DFT-r2SCAN run on Al4GaSb5 (No. 82) finished: polycrystalline transverse sound velocity = 2.718 km/s, elastic Debye temperature θD = 291.1 K
DFT-HSE06 run on Cd7Cu (No. 65) finished: heat of formation = 0.01 eV/atom
vdW-DF2 run on Co7Nb6 μ phase, ε_[0001] = +2%, uniaxial finished: net spin moment = 0.00 μ_B/atom
DFT-r2SCAN run on GeMg2P4Sn (No. 82) finished: volume = 23.4 Å^3/atom
DFT-HSE06 run on STeY (No. 8) finished: calculated smallest valence-to-conduction band gap at the same k-point = 1.876 eV
DFT-PBEsol run on FeNi4Cd3 (P4/mmm) finished: density = 9.526 g/cm^3, mean NN distance = 2.580 Å, unit-cell parameter a = 2.882 Å, average distance from the Cd site to its 12 nearest neighbors = 2.758 Å
DFT-r2SCAN run on SiTe2 (silicon ditelluride) (No. 140), 1.5 GPa finished: volume = 25.9 Å^3/atom
BEEF-vdW run on Co5Cu2Ti7 (No. 123), with the lattice vectors of Co5Cu2Al7 finished: D(E) averaged from about 0.4 eV below to about 0.4 eV above EF = 1.144 states/eV per atom